Simulation summary

When Al4YMg(10-10) surface (space group P-3m1) (4.8 Å film) is calculated with PBEsol, the surface energy is 1.10 J/m2. When elemental mercury(0001) surface (space group P63/mmc) (13.3 Å film) is calculated with PBEsol, the surface energy is 0.31 J/m2. When CoRu3Sc4(100) surface (space group I4/mmm) (8.9 Å film) is calculated with PBEsol, the surface energy is 2.10 J/m2. We ran LDA+SOC on neptunium(100) surface (space group P4/nmm) (11.4 Å film) (remark: doubtful: it includes the strain energy of another functional's geometry) and found that its surface energy is 2.39 J/m2. We ran MS0 on the (100) surface of InAl2As3 (space group Pmn21) (8.2 Å film) (remark: doubtful: it includes the strain energy of another functional's geometry) and found that its surface energy is 0.73 J/m2. When SnPb3S4(010) surface (space group C2/m) (10.4 Å film) is calculated with SCAN+rVV10 (remark: doubtful: it includes the strain energy of another functional's geometry), the surface energy is 0.59 J/m2. We ran r2SCAN+SOC on NbZr2HfN4(11-20) surface (space group R-3m) (8.0 Å film) (remark: doubtful: it includes the strain energy of another functional's geometry) and found that its surface energy is 2.74 J/m2. We ran r2SCAN on the (110) surface of CoPdNi2 (space group P4/mmm) (7.3 Å film) and found that its surface energy is 2.10 J/m2. We ran r2SCAN on ZnAu2Mn(110) surface (space group Fm-3m) (8.9 Å film) and found that its surface energy is 1.04 J/m2. We ran r2SCAN+SOC on the (110) surface of PdAu2Sn2Sb2 (space group C2/m) (11.8 Å film) (remark: doubtful: it includes the strain energy of another functional's geometry) and found that its surface energy is 0.67 J/m2. We ran HSE06 on the (11-20) surface of BaHfAu2Ga2 (space group P-6m2) (8.9 Å film) (remark: doubtful: it includes the strain energy of another functional's geometry) and found that its surface energy is 1.23 J/m2. We ran r2SCAN on Al3RhRu2(10-10) surface (space group P-3m1) (10.9 Å film) and found that its surface energy is 2.82 J/m2.